{"compound": "hydroxylated monoclinic HfO2(-111) surface with terminal and bridging OH densities of 2.3 and 2.3 nm⁻², respectively", "system": "reaction Ru(dmbd)(CO)3 → Ru(dmbd)(CO)2* + CO (neutral ligand's displacement; dmbd = 2,3-dimethylbutadiene), cell cross-section 1.31 nm² parallel to the surface", "method": "r2SCAN+rVV10", "remark": "not checked against measurements; the barrier may be largely the molecule's release from another site", "activation barrier relative to the adsorbed state [eV]": 1.58, "TS energy vs. separated reactants [eV]": 0.47, "reverse barrier height with respect to the products in their adsorbed state [eV]": 0.51, "effective energy barrier including the desorption step (largest climb from any state to any later state) [eV]": 1.58}
{"compound": "dication [Sn(C2H9N2)(OH)(H2O)2]²⁺ in water", "system": "seesaw, singlet, ligand bound by 1 amine N, protonated at amine N; ligand, in any protonation state: ethylenediamine", "method": "B3LYP-D4/C-PCM with 12 explicit outer waters", "⟨r(Sn–N_amine)⟩ [Å]": 2.355, "average Sn–O distance to the hydroxo ligands [Å]": 2.114, "mean Sn–O(H2O) bond length [Å]": 2.539, "number of solute–outer water hydrogen bonds with the solute as donor": 7, "number of hydrogen bonds accepted from outer-sphere water molecules": 2}
{"compound": "niobium", "space_group": "#229", "system": "vacancy-mediated migration of Hf, replacing niobium, with a niobium-site vacancy as its partner", "method": "DFT (r2SCAN)", "remark": "not checked against measurements", "migration barrier in all three dimensions [eV]": 0.64, "peak energy of the highest impurity–vacancy exchange step, measured from the most strongly bound impurity–vacancy pair [eV]": 0.42, "Eb(solute–vacancy), with Eb > 0 for attraction [eV]": 0.35}
{"compound": "H/4H-SiC(0001) at a coverage of one H on every surface Si site", "system": "etch step (*C)Si(OH)3 + H2O(g) → *CH + Si(OH)4(g) (H2O breaking the last Si-C back bond; once the site has reacted with 2 H2O), computational cell spanning 0.98 nm² in the surface plane", "method": "transition-state theory on HSE06-D3(BJ)//r2SCAN+rVV10", "remark": "r2SCAN+rVV10 missed its lab check on barriers; on the hexagonally stacked one of this polytype's two terraces", "log10 of the rate of passage through the TS in s⁻¹ per free site from the gas-phase reactant at 1 Torr and 25 °C": -18.3, "log10 of the rate of passage through the TS in s⁻¹ per free site from the gas-phase reactant at 1 Torr and 250 °C": -9.5, "log10 of the rate of passage through the TS in s⁻¹ per free site from the gas-phase reactant at 1 Torr and 600 °C": -4.8, "decadic logarithm of the barrier-crossing rate constant in s⁻¹ from the adsorbed state at 25 °C": -15.7, "decadic logarithm of the barrier-crossing rate constant in s⁻¹ from the adsorbed state at 250 °C": -3.7, "decadic logarithm of the barrier-crossing rate constant in s⁻¹ from the adsorbed state at 600 °C": 2.7}